Simulation summary

When an ordered monolayer of the sulfonic acid C4H10O3S (R-SO3H → RSO3* + ½ H2, R = butyl) on bare Cu(111) surface (Γ = 5.21 molecules nm⁻², 2/cell) is calculated with r2SCAN+rVV10 on rev-vdW-DF2 geometries (remark: this kind of calculation missed its lab check; such changes were mostly too negative), the work-function modification Δϕ due to the coating is -0.55 eV. When an ordered monolayer of the thiol C18H38S (R-SH → RS* + H*, R = octadecyl, H* on a surface anion) on (001) face of bare monoclinic HfO$_2$ (Γ = 2.53 molecules nm⁻², 2/cell) is calculated with BEEF-vdW on rev-vdW-DF2 geometries (remark: this kind of calculation missed its lab check; such changes were mostly too negative; includes a rearrangement of the surface), the surface-dipole contribution to the work function change on coating (vacuum-level step, no band bending) is -0.53 eV. When an ordered monolayer of the aminosilane C6H17NSi (O-H* + R-SiMe2(NMe2) → O-SiMe2R* + HNMe2, R = ethyl) on hydroxylated α-Al$_2$O$_3$(0001) (15.3 bridging OH/nm²) (Γ = 2.04 molecules nm⁻², 2/cell) is calculated with optB88-vdW on rev-vdW-DF2 geometries (remark: this kind of calculation missed its lab check; such changes were mostly too negative), the surface-dipole contribution to the work function change on coating (vacuum-level step, no band bending) is 0.26 eV.